Q: What does r2SCAN meta-GGA give for a complex of a gallium vacancy and tellurium at the phosphorus position (VGa–TeP) in zinc-blende GaP (F-43m, cubic) (ground-state configuration in each charge state) (remark: not checked against measurements)?
A: The min eig(Pij), elastic dipole tensor, q = -1, EF − E_VBM = 0 (positive for expansion) is -3.0 eV, the P2 (principal elastic dipole components ordered P1 ≤ P2 ≤ P3, positive = expansive), q = -1, EF = E_VBM is 0.9 eV and the elastic dipole tensor, max. principal value (q = -1, EF at VBM, > 0 for expansion) is 3.5 eV.

Q: What does DD-r2SCAN give for cadmium at the zinc position (CdZn) in B4 ZnO (ground-state configuration in each charge state) (remark: not checked against measurements)?
A: The lowest principal value of the force dipole tensor at defect charge q = 0 (positive when it dilates the crystal) is 6.9 eV, the middle principal value of the elastic dipole tensor Pij at q = 0 (positive = expands the crystal) is 7.4 eV and the elastic dipole tensor, max. principal value (q = 0, > 0 for expansion) is 7.4 eV.

Task: estimate the r2SCAN meta-GGA result for a complex of tantalum at the hafnium position and nitrogen at the oxygen position (TaHf–NO) in monoclinic HfO2 (ground-state configuration in each charge state) (remark: not checked against measurements).
Answer: lowest principal value of the force dipole tensor at defect charge q = 0 (positive when it dilates the crystal) -5.1 eV, middle principal value of the elastic dipole tensor Pij at q = 0 (positive = expands the crystal) -2.6 eV and elastic dipole tensor, max. principal value (q = 0, > 0 for expansion) -1.4 eV

Task: estimate the r2SCAN meta-GGA result for a complex of germanium at the yttrium position and calcium at the yttrium position (GeY–CaY) in cubic Y2O3 (Ia-3, cubic) (ground-state configuration in each charge state) (remark: the supercell may bias an open shell's anisotropy; not checked against measurements).
Answer: min eig(Pij), elastic dipole tensor, q = +2, EF − E_VBM = 0 (positive for expansion) -5.9 eV, P2 (principal elastic dipole components ordered P1 ≤ P2 ≤ P3, positive = expansive), q = +2, EF = E_VBM -4.2 eV and elastic dipole tensor, max. principal value (q = +2, EF at VBM, > 0 for expansion) -0.3 eV

Q: What does DD-r2SCAN give for Si on As's site next to a vacancy of As in zinc-blende GaAs (F-43m) (in its lowest form at each charge) (remark: the pair may not be bound)?
A: The min eig(Pij), elastic dipole tensor, q = -2, EF − E_VBM = 0 (positive for expansion) is -18.0 eV, the P2 (principal elastic dipole components ordered P1 ≤ P2 ≤ P3, positive = expansive), q = -2, EF = E_VBM is -16.5 eV and the elastic dipole tensor, max. principal value (q = -2, EF at VBM, > 0 for expansion) is -1.5 eV.

Task: estimate the r2SCAN meta-GGA result for a complex of an oxygen vacancy and fluorine at the oxygen position (VO–FO) in ZrSiO4 (I41/amd, tetragonal) (lowest-energy structure on the migration pathway) (remark: a rival form or path lies close; not checked against measurements).
Answer: min eig(Pij), elastic dipole tensor, q = +1, EF − E_VBM = 0 (positive for expansion) -8.2 eV, P2 (principal elastic dipole components ordered P1 ≤ P2 ≤ P3, positive = expansive), q = +1, EF = E_VBM -3.7 eV and elastic dipole tensor, max. principal value (q = +1, EF at VBM, > 0 for expansion) 0.0 eV

Q: What does r2SCAN meta-GGA give for Cd on Zn's site next to a vacancy of Zn in zinc-blende ZnS (F-43m) (in the lowest form on its migration path) (remark: a rival form or path lies close; not checked against measurements)?
A: The min eig(Pij), elastic dipole tensor, q = -2, EF − E_VBM = 0 (positive for expansion) is -0.4 eV, the P2 (principal elastic dipole components ordered P1 ≤ P2 ≤ P3, positive = expansive), q = -2, EF = E_VBM is 0.4 eV and the elastic dipole tensor, max. principal value (q = -2, EF at VBM, > 0 for expansion) is 0.9 eV.

Task: estimate the r2SCAN meta-GGA result for Hf on Al's site next to a vacancy of Al in alpha-Al2O3 (R-3c) (in its lowest form at each charge) (remark: the supercell may bias an open shell's anisotropy; not checked against measurements).
Answer: lowest principal value of the force dipole tensor at defect charge q = 0 (positive when it dilates the crystal) 11.9 eV, middle principal value of the elastic dipole tensor Pij at q = 0 (positive = expands the crystal) 19.0 eV and elastic dipole tensor, max. principal value (q = 0, > 0 for expansion) 26.8 eV

Task: estimate the HSE06 hybrid DFT result for a complex of tungsten at the hafnium position and magnesium at the hafnium position (WHf–MgHf) in ordered Hf0.5Zr0.5O2 (Pc, monoclinic) (ordered alloy, ground-state structure in each charge state) (remark: the supercell may bias an open shell's anisotropy; not checked against measurements).
Answer: min eig(Pij), elastic dipole tensor, q = -1, EF − E_VBM = 0 (positive for expansion) -6.6 eV, P2 (principal elastic dipole components ordered P1 ≤ P2 ≤ P3, positive = expansive), q = -1, EF = E_VBM -4.0 eV and elastic dipole tensor, max. principal value (q = -1, EF at VBM, > 0 for expansion) -1.0 eV

Q: What does DFT (PBEsol) give for a cobalt interstitial (Co_i) in zinc-blende SiC (lowest-energy structure on the migration pathway) (remark: not checked against measurements)?
A: The min eig(Pij), elastic dipole tensor, q = +1, EF − E_VBM = 0 (positive for expansion) is 12.0 eV, the P2 (principal elastic dipole components ordered P1 ≤ P2 ≤ P3, positive = expansive), q = +1, EF = E_VBM is 12.0 eV and the elastic dipole tensor, max. principal value (q = +1, EF at VBM, > 0 for expansion) is 12.9 eV.

Task: estimate the HSEsol result for a complex of a magnesium vacancy and aluminum at the magnesium position (VMg–AlMg) in rock-salt MgO (ground-state configuration in each charge state) (remark: the supercell may bias an open shell's anisotropy; not checked against measurements).
Answer: lowest principal value of the force dipole tensor at defect charge q = 0 (positive when it dilates the crystal) -4.1 eV, middle principal value of the elastic dipole tensor Pij at q = 0 (positive = expands the crystal) -3.6 eV and elastic dipole tensor, max. principal value (q = 0, > 0 for expansion) -1.6 eV

Task: estimate the DD-r2SCAN result for scandium at the tin position (ScSn) in rutile SnO2 (P42/mnm, tetragonal) (ground-state configuration in each charge state) (remark: not checked against measurements).
Answer: min eig(Pij), elastic dipole tensor, q = -1, EF − E_VBM = 0 (positive for expansion) 1.8 eV, P2 (principal elastic dipole components ordered P1 ≤ P2 ≤ P3, positive = expansive), q = -1, EF = E_VBM 3.4 eV and elastic dipole tensor, max. principal value (q = -1, EF at VBM, > 0 for expansion) 5.8 eV

Q: What does DD-r2SCAN give for a complex of a lithium interstitial and manganese at the gallium position (Li_i–Mn_Ga) in wurtzite GaN (P63mc, hexagonal) (ground-state configuration in each charge state) (remark: not checked against measurements)?
A: The min eig(Pij), elastic dipole tensor, q = +1, EF − E_VBM = 0 (positive for expansion) is 4.8 eV, the P2 (principal elastic dipole components ordered P1 ≤ P2 ≤ P3, positive = expansive), q = +1, EF = E_VBM is 7.3 eV and the elastic dipole tensor, max. principal value (q = +1, EF at VBM, > 0 for expansion) is 12.2 eV.

Q: What does HSE06 hybrid DFT give for a complex of tantalum at the zirconium position and nitrogen at the oxygen position (TaZr–NO) in monoclinic ZrO2 (ground-state configuration in each charge state) (remark: the pair may not be bound; the supercell may bias an open shell's anisotropy; not checked against measurements)?
A: The min eig(Pij), elastic dipole tensor, q = +3, EF − E_VBM = 0 (positive for expansion) is -5.4 eV, the P2 (principal elastic dipole components ordered P1 ≤ P2 ≤ P3, positive = expansive), q = +3, EF = E_VBM is -0.9 eV and the elastic dipole tensor, max. principal value (q = +3, EF at VBM, > 0 for expansion) is 9.0 eV.

Task: estimate the DD-r2SCAN result for a complex of zirconium at the scandium position and aluminum at the scandium position (ZrSc–AlSc) in cubic Sc2O3 (Ia-3, cubic) (ground-state configuration in each charge state) (remark: the supercell may bias an open shell's anisotropy; not checked against measurements).
Answer: lowest principal value of the force dipole tensor at defect charge q = 0 (positive when it dilates the crystal) -7.4 eV, middle principal value of the elastic dipole tensor Pij at q = 0 (positive = expands the crystal) -6.5 eV and elastic dipole tensor, max. principal value (q = 0, > 0 for expansion) -5.4 eV

Task: estimate the DD-r2SCAN result for Al on C's site next to Al on C's site in C (Fd-3m) (in its lowest form at each charge) (remark: the pair may not be bound).
Answer: min eig(Pij), elastic dipole tensor, q = -1, EF − E_VBM = 0 (positive for expansion) 37.5 eV, P2 (principal elastic dipole components ordered P1 ≤ P2 ≤ P3, positive = expansive), q = -1, EF = E_VBM 58.1 eV and elastic dipole tensor, max. principal value (q = -1, EF at VBM, > 0 for expansion) 61.4 eV

Task: estimate the DFT (PBEsol) result for interstitial Be in rhombohedral LaAlO3 (R-3c) (in the lowest form on its migration path) (remark: rough, as the host's stress is far from linear; a rival form or path lies close; not checked against measurements).
Answer: min eig(Pij), elastic dipole tensor, q = +2, EF − E_VBM = 0 (positive for expansion) 2.0 eV, P2 (principal elastic dipole components ordered P1 ≤ P2 ≤ P3, positive = expansive), q = +2, EF = E_VBM 8.3 eV and elastic dipole tensor, max. principal value (q = +2, EF at VBM, > 0 for expansion) 31.8 eV

Q: What does HSE06 hybrid DFT give for a complex of an aluminum vacancy and hafnium at the aluminum position (VAl–HfAl) in zinc-blende AlAs (lowest-energy structure on the migration pathway) (remark: not checked against measurements)?
A: The min eig(Pij), elastic dipole tensor, q = -2, EF − E_VBM = 0 (positive for expansion) is -7.4 eV, the P2 (principal elastic dipole components ordered P1 ≤ P2 ≤ P3, positive = expansive), q = -2, EF = E_VBM is -3.4 eV and the elastic dipole tensor, max. principal value (q = -2, EF at VBM, > 0 for expansion) is -0.5 eV.

Q: What does DD-r2SCAN give for a complex of hafnium at the aluminum position and calcium at the aluminum position (HfAl–CaAl) in wurtzite AlN (ground-state configuration in each charge state) (remark: not checked against measurements)?
A: The min eig(Pij), elastic dipole tensor, q = -1, EF − E_VBM = 0 (positive for expansion) is 17.5 eV, the P2 (principal elastic dipole components ordered P1 ≤ P2 ≤ P3, positive = expansive), q = -1, EF = E_VBM is 37.2 eV and the elastic dipole tensor, max. principal value (q = -1, EF at VBM, > 0 for expansion) is 38.3 eV.

Task: estimate the DD-r2SCAN result for Zn on In's site next to Zr on In's site in bixbyite In2O3 (Ia-3) (in its lowest form at each charge) (remark: the supercell may bias an open shell's anisotropy; not checked against measurements).
Answer: min eig(Pij), elastic dipole tensor, q = +1, EF − E_VBM = 0 (positive for expansion) -4.5 eV, P2 (principal elastic dipole components ordered P1 ≤ P2 ≤ P3, positive = expansive), q = +1, EF = E_VBM -3.2 eV and elastic dipole tensor, max. principal value (q = +1, EF at VBM, > 0 for expansion) -1.5 eV

Task: estimate the r2SCAN meta-GGA result for technetium at the germanium position (TcGe) in tetragonal GeO2 (ground-state configuration in each charge state) (remark: the supercell may bias an open shell's anisotropy; not checked against measurements).
Answer: min eig(Pij), elastic dipole tensor, q = +2, EF − E_VBM = 0 (positive for expansion) 4.3 eV, P2 (principal elastic dipole components ordered P1 ≤ P2 ≤ P3, positive = expansive), q = +2, EF = E_VBM 10.5 eV and elastic dipole tensor, max. principal value (q = +2, EF at VBM, > 0 for expansion) 12.1 eV

Task: estimate the r2SCAN meta-GGA result for a complex of a hydrogen interstitial and carbon at the phosphorus position (H_i–C_P) in cubic InP (F-43m, cubic) (ground-state configuration in each charge state).
Answer: lowest principal value of the force dipole tensor at defect charge q = 0 (positive when it dilates the crystal) -4.7 eV, middle principal value of the elastic dipole tensor Pij at q = 0 (positive = expands the crystal) -4.7 eV and elastic dipole tensor, max. principal value (q = 0, > 0 for expansion) -0.2 eV

Task: estimate the DD-r2SCAN result for a complex of substitutional platinum and substitutional boron (PtSi–BSi) in Si-I (ground-state configuration in each charge state).
Answer: min eig(Pij), elastic dipole tensor, q = -1, EF − E_VBM = 0 (positive for expansion) -18.1 eV, P2 (principal elastic dipole components ordered P1 ≤ P2 ≤ P3, positive = expansive), q = -1, EF = E_VBM -18.1 eV and elastic dipole tensor, max. principal value (q = -1, EF at VBM, > 0 for expansion) -3.7 eV

Q: What does r2SCAN meta-GGA give for a complex of titanium at the silicon position and phosphorus at the silicon position (TiSi–PSi) in beta-Si3N4 (ground-state configuration in each charge state) (remark: not checked against measurements)?
A: The min eig(Pij), elastic dipole tensor, q = +1, EF − E_VBM = 0 (positive for expansion) is 2.5 eV, the P2 (principal elastic dipole components ordered P1 ≤ P2 ≤ P3, positive = expansive), q = +1, EF = E_VBM is 5.6 eV and the elastic dipole tensor, max. principal value (q = +1, EF at VBM, > 0 for expansion) is 10.6 eV.

Task: estimate the r2SCAN meta-GGA result for a complex of fluorine at the oxygen position and aluminum at the silicon position (FO–AlSi) in Si2N2O (Cmc21, orthorhombic) (ground-state configuration in each charge state) (remark: not checked against measurements).
Answer: lowest principal value of the force dipole tensor at defect charge q = 0 (positive when it dilates the crystal) 2.6 eV, middle principal value of the elastic dipole tensor Pij at q = 0 (positive = expands the crystal) 6.1 eV and elastic dipole tensor, max. principal value (q = 0, > 0 for expansion) 7.2 eV

Task: estimate the DD-r2SCAN result for Cl on Se's site next to In on Zn's site in zinc-blende ZnSe (F-43m) (in its lowest form at each charge) (remark: not checked against measurements).
Answer: lowest principal value of the force dipole tensor at defect charge q = 0 (positive when it dilates the crystal) -1.0 eV, middle principal value of the elastic dipole tensor Pij at q = 0 (positive = expands the crystal) 6.7 eV and elastic dipole tensor, max. principal value (q = 0, > 0 for expansion) 8.6 eV

Task: estimate the r2SCAN meta-GGA result for a complex of a lithium interstitial and iron at the gallium position (Li_i–Fe_Ga) in β-Ga2O3 (ground-state configuration in each charge state) (remark: the pair may not be bound; the supercell may bias an open shell's anisotropy; not checked against measurements).
Answer: min eig(Pij), elastic dipole tensor, q = +2, EF − E_VBM = 0 (positive for expansion) 0.5 eV, P2 (principal elastic dipole components ordered P1 ≤ P2 ≤ P3, positive = expansive), q = +2, EF = E_VBM 6.7 eV and elastic dipole tensor, max. principal value (q = +2, EF at VBM, > 0 for expansion) 9.6 eV

Q: What does DD-r2SCAN give for a complex of silicon at the boron position and antisite arsenic on the boron sublattice (SiB–AsB) in c-BAs (ground-state configuration in each charge state) (remark: not checked against measurements)?
A: The min eig(Pij), elastic dipole tensor, q = -1, EF − E_VBM = 0 (positive for expansion) is 23.7 eV, the P2 (principal elastic dipole components ordered P1 ≤ P2 ≤ P3, positive = expansive), q = -1, EF = E_VBM is 26.1 eV and the elastic dipole tensor, max. principal value (q = -1, EF at VBM, > 0 for expansion) is 32.7 eV.